DFT results

We ran ωB97M-V/SMD//B3LYP-D4 with no outer waters on the [Si(C2HO4)(OH)3(H2O)] species in an aqueous medium (trigonal bipyramidal, singlet, ligand bound by 1 carboxyl O, protonated at carboxyl O; ligand, in any protonation state: oxalate) and found that its Si charge in Knizia's intrinsic atomic orbital scheme is 1.90 e, its intrinsic atomic orbital charge on the oxalate ligand is -0.61 e, its average net charge per OH⁻ ligand from IAO population analysis is -0.50 e, its IAO charge on the water ligand is 0.22 e and its intrinsic atomic orbital (IAO) charge of the most positive hydrogen is 0.450 e. We ran ωB97M-V/SMD//B3LYP-D4 with no outer waters on the aqueous [SiO(C3H4O3)(OH)2]²⁻ ion (tetrahedral, singlet, ligand bound by 1 alcohol O; ligand, in any protonation state: L-lactate) and found that its Si charge in Knizia's intrinsic atomic orbital scheme is 1.85 e, its intrinsic atomic orbital charge on the L-lactate ligand is -1.47 e, its average net charge per OH⁻ ligand from IAO population analysis is -0.57 e, its oxo ligand charge (IAO) is -1.24 e and its intrinsic atomic orbital (IAO) charge of the most positive hydrogen is 0.407 e. When the [Si(H3SiO4)2(OH)2] species in an aqueous medium (tetrahedral, singlet, ligand bound by 2 O, protonated at O ×6; ligand, in any protonation state: silicate) is calculated with ωB97M-V/SMD//B3LYP-D4 with no outer waters, the Si charge in Knizia's intrinsic atomic orbital scheme is 1.98 e, the mean q_IAO per H3SiO4 ligand is -0.51 e, the average net charge per OH⁻ ligand from IAO population analysis is -0.48 e and the intrinsic atomic orbital (IAO) charge of the most positive hydrogen is 0.431 e. When aqueous [Si(C6H6O7)(OH)3]⁻ (trigonal bipyramidal, singlet, ligand bound by 1 alcohol O and 1 carboxyl O, protonated at carboxyl O ×2; ligand, in any protonation state: citrate) is calculated with ωB97M-V/SMD//B3LYP-D4 with no outer waters, the Si charge in Knizia's intrinsic atomic orbital scheme is 1.87 e, the intrinsic atomic orbital charge on the citrate ligand is -1.27 e, the average net charge per OH⁻ ligand from IAO population analysis is -0.53 e and the intrinsic atomic orbital (IAO) charge of the most positive hydrogen is 0.431 e. We ran ωB97M-V/SMD//B3LYP-D4 with no outer waters on the aqueous [Si(C4H3O6)(OH)3]²⁻ ion (trigonal bipyramidal, singlet, ligand bound by 1 alcohol O and 1 carboxyl O, protonated at alcohol O; ligand, in any protonation state: L-tartrate) and found that its Si charge in Knizia's intrinsic atomic orbital scheme is 1.87 e, its intrinsic atomic orbital charge on the L-tartrate ligand is -2.25 e, its average net charge per OH⁻ ligand from IAO population analysis is -0.54 e and its intrinsic atomic orbital (IAO) charge of the most positive hydrogen is 0.405 e. When the [Si(OH)4] species in an aqueous medium (tetrahedral coordination, spin singlet) is calculated with ωB97M-V/SMD//B3LYP-D4 with no outer waters, the Si charge in Knizia's intrinsic atomic orbital scheme is 1.97 e, the average net charge per OH⁻ ligand from IAO population analysis is -0.49 e and the intrinsic atomic orbital (IAO) charge of the most positive hydrogen is 0.426 e. We ran ωB97M-V/SMD//B3LYP-D4 with no outer waters on the monoanion [Si(C3H4O3)(OH)3]⁻ in water solution (trigonal bipyramidal, singlet, ligand bound by 1 alcohol O and 1 carboxyl O; ligand, in any protonation state: L-lactate) and found that its Si charge in Knizia's intrinsic atomic orbital scheme is 1.87 e, its intrinsic atomic orbital charge on the L-lactate ligand is -1.25 e, its average net charge per OH⁻ ligand from IAO population analysis is -0.54 e and its intrinsic atomic orbital (IAO) charge of the most positive hydrogen is 0.404 e. We ran ωB97M-V/SMD//B3LYP-D4 with no outer waters on aqueous [Si(C4H3O5)(OH)3]²⁻ (tetrahedral, singlet, ligand bound by 1 alcohol O; ligand, in any protonation state: L-malate) and found that its Si charge in Knizia's intrinsic atomic orbital scheme is 1.92 e, its intrinsic atomic orbital charge on the L-malate ligand is -2.31 e, its average net charge per OH⁻ ligand from IAO population analysis is -0.54 e and its intrinsic atomic orbital (IAO) charge of the most positive hydrogen is 0.416 e.